DFT results

According to r2SCAN, a BaAu2O2(103) slab in I4_1/amd (remark: may be polar) has a surface energy σ of 0.73 J/m2.
At the r²SCAN+rVV10 level, a HgBe3I6(10-11) slab in R-3 shows a surface energy σ of 0.21 J/m2.
According to r2SCAN, a Lu2Pt2O7(111) slab in Fd-3m (remark: may be polar) has a surface energy σ of 1.79 J/m2.
According to r²SCAN+rVV10, a La4YON4(31-2) slab in C2/m has a surface energy σ of 0.96 J/m2.
At the r²SCAN+rVV10 level, a Ca3In4O9(101) slab in C2/m shows a surface energy σ of 1.52 J/m2.
According to r2SCAN, a ScAl3O6(01-12) slab in R3 has a surface energy σ of 1.69 J/m2.
According to r²SCAN+rVV10, a CuSi2N3(100) slab in Cmc2_1 (remark: perhaps lowered by a distortion) has a surface energy σ of 1.82 J/m2.
According to r²SCAN+D4, a Ti2Nb4N3Cl6(001) slab in C2/m has a surface energy σ of 0.11 J/m2.
According to r2SCAN, a Sc7AlO12(11-23) slab in R-3 has a surface energy σ of 1.61 J/m2.
According to r²SCAN+U, an Al3MoO6(20-1) slab in P2_1/m has a surface energy σ of 1.14 J/m2.
According to r2SCAN, a Hf3Ta2Si3N(10-11) slab in P6_3/mcm has a surface energy σ of 2.42 J/m2.
According to r²SCAN+rVV10, the (10-11) surface of NaSbTe2 in R-3m has a surface energy σ of 0.37 J/m2.